| crystal | symmetry | system | expt. | theory | remark | result |
|---|---|---|---|---|---|---|
| NdCdAsO | P4/nmm | - | - | full matrix elements in PBEsol, on HSE06's bands | - | electron mobility calculated with full electron–phonon matrix elements 250 cm2/V·s |
| CaMg4Ga2 | P42/mnm | - | - | r²SCAN | - | relative spread of the superconducting gap over the Fermi surface (r2SCAN, with any SOC correction) 67 %; r2SCAN London penetration depth λL in the clean limit, including any SOC correction 70 nm; intrinsic coherence length ξ0 (r²SCAN, SOC-corrected where applicable) 307 nm; r2SCAN λ⟨ω²⟩ with spin-orbit correction where applied 155 meV²; logarithmic average phonon frequency ω_log in r2SCAN, including any spin-orbit correction 11.8 meV |
| ScNi₄P₃ | P4/mmm | (102)-oriented surface, nonmagnetic calculation | - | r²SCAN | - | work function φ 4.3 eV |
| Nb₄AlC₂ | Cmcm | - | - | r²SCAN | - | cell volume per atom 14 Å³/atom |
| La₃CuCl₃ | I4₁32 | - | - | r2SCAN+rVV10 | - | cell volume per atom 29 Å³/atom |
| Cu₂InGaTe₄ | I-4 | - | - | r²SCAN | - | ΔHf -0.4 eV atom⁻¹ |
| Li₂CeN₂ | P-3m1 | - | - | r²SCAN | - | modulus of elasticity in shear 68 GPa; Young's modulus E 171 GPa |
| VO₂(B) | - | (100)-oriented surface | - | r²SCAN | - | surface formation energy 0.8 J/m2 |
| HfNi₂B₂ | C2/c | - | - | r²SCAN | - | density 10.14 g/cm³; energy above the lowest-energy combination of other phases 128 meV atom⁻¹; cohesive energy per atom 6.19 eV atom⁻¹; DOS at EF 0.58 per eV per atom |
| AgZnGaTe₃ | Cm | - | - | strained cells' levels (r2SCAN, without spin-orbit coupling) | - | electron deformation potential 5.4 eV |
| CaGeTe₂ | R-3m | - | - | HSE | without LO-TO splitting | highest phonon wavenumber at q = 0 (without LO–TO splitting) 196 cm-1 |
| CuCd₂GaTe₄ | I-4 | - | - | r2SCAN, on the structure from HSEsol, of the electrons alone, at long wavelengths | - | r2SCAN refractive index 3.034; Δn (r2SCAN) 0.024 |
| Sc₄Bi₃Se | Cmmm | compare: mixture | - | GGA-PBEsol | - | volume calculated with the PBEsol functional 24.55 Å³/atom; energy of formation ΔEf (GGA-PBEsol) -0.943 eV atom⁻¹ |
| Hf2NbTe2 | I4/mmm | - | - | r2SCAN+rVV10 | - | ΔHf -0.7 eV atom⁻¹ |
| In₅P₃Te₃ | Pmm2 | - | - | HSE | k-mesh untested | phonon thermal conductivity along a at 300 K from the BTE with HSE06 force constants 6.92 W m⁻¹ K⁻¹; κL along b at 300 K (BTE, HSE06) 2.23 W m⁻¹ K⁻¹; κL along c at 300 K (HSE06, phonon BTE) 3.11 W m⁻¹ K⁻¹; isotropic average of κl at 300 K in the absence of isotopic disorder (HSE06 Boltzmann transport calculation) 4.15 W m⁻¹ K⁻¹; lattice thermal conductivity along the most conductive direction at 300 K from the Boltzmann transport equation with HSE06 6.92 W m⁻¹ K⁻¹ |
| ScGa(BO₃)₂ | R-3 | - | - | r²SCAN | - | lattice thermal conductivity along the most conductive direction at 300 K (BTE, r2SCAN) 15.20 W m⁻¹ K⁻¹ |
| Bi2Ge3O9 | P63/m | - | - | r²SCAN | - | κph,a (300 K, r2SCAN BTE) 0.99 W m⁻¹ K⁻¹; κL along b at 300 K (r2SCAN, phonon BTE) 0.99 W m⁻¹ K⁻¹; c-axis lattice thermal conductivity at 300 K from the Boltzmann transport equation with r2SCAN 0.94 W m⁻¹ K⁻¹; MFP below which phonons contribute 50% of κ_lat at 300 K (r²SCAN, BTE) 12.6 nm; directionally averaged lattice thermal conductivity κl at 300 K for a monoisotopic composition (Peierls–Boltzmann equation, r2SCAN) 0.97 W m⁻¹ K⁻¹; four-phonon contribution to the total scattering rate of heat-carrying phonons at 300 K (BTE, r2SCAN) 23.3 % |
| BaLaCuS₃ | Pnma | - | - | r²SCAN | - | net magnetization 0.0 μ_B/atom |
| Cu₂NiGeO₅ | C2/m | - | - | Meep, on r2SCAN+U with the gap of HSE06 | - | extinction ratio of the wire-grid polariser at a wavelength of 248 nm 8.3 dB; transmission of the wire grid at 248 nm 69 % |
| Hf | P6/mmm | - | - | the Boltzmann equation for a metal (r2SCAN, scaled by Ziman's formula, with PBEsol's spin-orbit correction) | - | phonon-limited resistivity at 77 K from the Ziman formula (r2SCAN, including any spin-orbit correction) 8.13 uOhm cm |
| kaolinite (Al₂Si₂O₅(OH)₄) | - | - | - | HSE | - | calculated band-gap energy 7.1 eV |
| cupromolybdite (Cu₃Mo₂O₉) | - | - | - | r2SCAN+U | - | density 4.50 g/cm³; energy above the lowest-energy combination of other phases 9 meV atom⁻¹ |
| GeSbSe | Pnna | - | - | HSE06+D3 | - | cell volume per atom 28 Å³/atom |
| Sr₂GeN₂ | Cmce | - | - | r²SCAN | - | density 4.87 g/cm³; energy above the lowest-energy combination of other phases 7 meV atom⁻¹; cohesive energy per atom 4.21 eV atom⁻¹; DOS at EF 0.05 per eV per atom |
| Gd₂Ni₂Al | Immm | - | - | Meep, on r2SCAN | - | image contrast of the mask's dense lines 94.5 %; mask's best-focus shift between two pitches 9.9 nm |
| Tm₁₂Fe₃In₂ | I4/mmm | - | - | r²SCAN | - | density 9.29 g/cm³; energy above the lowest-energy combination of other phases 7 meV atom⁻¹; DOS at EF 0.45 per eV per atom |
| tetragonal BaO₂ | I4/mmm | gap: own, wavelength: 589, thickness: 500 | refractive index = 1.775 (at 589 nm, middle principal value) | r²SCAN | - | calculated absorption onset relative to the band gap 1.56 eV; calculated Kane energy at the minimum direct band gap 0.00 eV; real refractive index (589 nm) 1.86; birefringence (λ = 589 nm) 0.132 |
| SrPb3S4 | R-3m | - | - | DD-RSH-CAM with spin-orbit coupling | - | calculated band-gap energy 1.1 eV |
| YO(OH) | P21/m | - | - | r²SCAN | - | bulk modulus B 116 GPa |
| LaCuSi | P6₃/mmc | - | - | GGA-PBEsol | - | electron-phonon resistivity at 300 K 49 uOhm cm |
| Sc2TeS2 | Immm | - | - | r²SCAN | - | density 3.71 g/cm³; energy above the lowest-energy combination of other phases 20 meV atom⁻¹; cohesive energy per atom 5.17 eV atom⁻¹ |
| NiSbAs | P2₁3 | - | - | r2SCAN+rVV10 | - | ΔHf -0.2 eV atom⁻¹ |